Simulation summary

W_Ga-H complex near the a-SiO2/a-InGaZnO4 interface, a-InGaZnO4 side of interface 1, d = 0.3 Å
functional: HSE
remark: one site in one model; the passivant doesn't stay bonded at the defect
net spin magnetic moment in charge state +1: 1 μ_B
peak single-atom spin from Hirshfeld population analysis, on W, in the +1 charge state: 0.83 μ_B

a Si vacancy with N in place of C beside it near the interface of nitrided SiO2 on the polar faces of 4H-SiC, 3.2 Å into the 4H-SiC from interface 1, the Si face, (0001), of 4H-SiC against nitrided SiO2
functional: HSE
remark: one site in one model; the defect moves or rebonds away from this site; its rebonding leaves an atom further out short of a bond
net spin magnetic moment in charge state +3: 0.00 μ_B